First-principles data

Calculations on the Σ3(77-2)/(1 1 10)[1-10] asymmetric tilt GB in bcc Mo with LAK + Landauer transport (remark: the same calculation in r2SCAN missed its lab check; may not be converged) yield a specific resistance of 0.955 fΩ m², a mean electron reflection probability (incident from the (77-2) grain) of 51.3 %, a mean electron reflection probability (incident from the (1 1 10) grain) of 53.9 % and a Landauer conductance per area of 0.5512 ×10¹⁵ S/m².
With LC-ωPBE-D3(BJ)/SMD//B3LYP-D4, we obtain for the aqueous cleavage of the Ti-O bond of Ti(OH)2F-OTi(OH)3 (a cluster model of TiO2) by OH⁻ (3 further explicit waters, etchant at 1 mol/L, hydrolysis) (remark: this method missed its lab check; the change with temperature is unreliable; the metal has fewer neighbors than in many solids, so may react far more easily than its film; the metal may hold too few waters; ωB97M-V's barriers on metals are below measured ones; forms with a further bridge, which can be much lower, were left out) a log10 of the Eyring rate per bond in s⁻¹ (80 °C, 1 mol/L of etchant) of 6.6.
With ωB97X-D3(BJ), we obtain for the reactant complex of the gas-phase ligand exchange Al(CH3CH(CH3)O)(CH3)2 + AlH3 → AlH(CH3CH(CH3)O)(CH3) + AlH2(CH3) (singlet spin state) a Al-C distance (bond that the reaction forms) of 3.89 Å and a Al-C Mayer bond order (bond that the reaction forms) of 0.00.
With a collision-limit estimate on ωB97M-V//PBE0-D3(BJ), we obtain for the gas-phase reaction P(OH) → P + OH (remark: not checked against measurements) a log10 of an upper bound on the high-pressure rate constant in s⁻¹ (200 °C) of -25.7, a log10 of an upper bound on the high-pressure rate constant in s⁻¹ (300 °C) of -18.5 and a log10 of an upper bound on the high-pressure rate constant in s⁻¹ (400 °C) of -13.5.
With GGA-PBEsol, we obtain for the Rh adatom on RhSi(011) (MnP-type, Si-terminated) (unreconstructed, termination with the lowest surface energy) (remark: the same calculation in r2SCAN missed its lab check on pure metals' adatoms) a migration barrier (along [100]) of 1.63 eV, an activation energy of diffusion, formation plus migration (along [100], stoichiometric crystal at 300 °C) of 3.03 eV, a migration barrier (across [100]) of 1.26 eV and an activation energy of diffusion, formation plus migration (across [100], stoichiometric crystal at 300 °C) of 2.67 eV.
With r²SCAN on HSE06 geometries, we obtain for the In_Zn–V_Zn complex in wurtzite zinc monoxide (charge 0, spin 1/2, about C1 symmetry, nucleus: Zn with 4 O at 1.93 to 2.00 Å, 2.0 Å from the atom with the most spin) (remark: the isotropic part lacks core polarization) an isotropic ⁶⁷Zn hyperfine coupling a of -18.8 MHz and an axial ⁶⁷Zn hyperfine coupling b (A∥ = a + 2b) of -2.03 MHz.
With GGA-PBEsol, we obtain for wurtzite GaN with Sc on 8.33% of the cation sites (stress-free, one quasi-random Ga44Sc4N48 cell, uniform polarization reversal through the layered hexagonal structure) (remark: not checked against measurements) a switching barrier of 389.2 meV per formula unit and an energy of the reversed state relative to the start, with the dopants left in place of 0.0 meV per formula unit.
Calculations on the coherent twin boundary on (111) in AlAs in F-43m (a rotation twin, under 3% tensile strain along the plane's normal, counting the work against that constant stress) with PBEsol on r²SCAN geometries yield a step in an electron's potential energy across the fault (going towards the cation face) of 0.017 eV.
With rev-vdW-DF2, we obtain for the reaction Rh(Me-amd)(CO)2(g) → Rh(s) + CH3NCCH2(g) + HCN(g) + 2 CO(g) + 3/2 H2(g) (Me-amd: N,N'-dimethylacetamidinate) (remark: this method missed its lab check, putting depositions too far uphill) an electronic reaction energy of 4.66 eV, a reaction free energy with each gas at 1 bar (200 °C) of 1.04 eV, a reaction free energy with each gas at 1 bar (300 °C) of 0.40 eV and a reaction free energy with each gas at 1 bar (400 °C) of -0.23 eV.
Calculations on an ordered monolayer of the phosphonic acid C12H27O3P (R-PO(OH)2 → RPO3H* + H*, R = dodecyl, H* on a surface anion) on bare anatase TiO2(101) (3.45 molecules per nm², 2 per cell) with BEEF-vdW on rev-vdW-DF2 geometries (remark: this kind of calculation missed its lab check; such changes were mostly too negative) yield a change in work function on coating (the step in the vacuum level, with no band bending) of -1.27 eV.
Calculations on one Al atom on free-standing monolayer InSe with one Se vacancy in the upper face with rev-vdW-DF2 on r²SCAN+rVV10 geometries (remark: not checked against measurements; a trap on the path costs more to leave; from below, a trap on the path costs more to leave) yield a barrier to pass through the sheet from where it lands (from above) of 0.88 eV and a barrier to pass through the sheet from where it lands (from below) of 0.92 eV.
With PBEsol on HSE06 geometries, we obtain for C on Si's site next to Zn on Si's site in diamond cubic Si in Fd-3m (charge 0, spin 1, about C3v symmetry, nucleus: Si with 4 Si at 2.35 to 2.37 Å, 3.86 Å from the atom with the most spin, mean of 6 alike) a net spin on the atom (in its Voronoi cell) of 0.032 electrons.
Calculations on gaseous HfOCl (name: chlorooxohafnium) with ωB97M-V without VV10//ωB97X-D3(BJ) yield a dipole moment of 4.43 D.
With HSE, we obtain for Ir_i in monoclinic hafnium(IV) oxide (total spin moment of 1 μB in the 0 charge state and 0 μB in the -1 charge state, with a metastable structure in the -1 charge state) (remark: one charge is never the lowest (negative U); such barriers missed their lab check, and real ones can be far lower) a Marcus capture barrier (electron capture at charge 0) of 0.03 eV.
Calculations on Dy-doped monoclinic HfO2 (P21/c) with Dy on 12.5% of cation sites and charge-compensating vacancies on 3.12% of O sites (zero stress, one Hf28Dy4O62 special quasirandom structure (SQS)) with r²SCAN+rVV10 yield an effective coordination number of Dy of 6.6, a mean bond length of Dy of 2.284 Å, an effective coordination number of Hf of 6.5, a mean bond length of Hf of 2.120 Å, an effective coordination number of O of 3.4 and a mean bond length of O of 2.134 Å.
Calculations on the gas-phase reaction [B(NH2)3]2 → 2 B(NH2)3 with r²SCAN-D4//PBE0-D3(BJ) (remark: not checked against measurements; the dimer is a loose pair) yield a dissociation enthalpy at 298 K of 16.1 kJ/mol.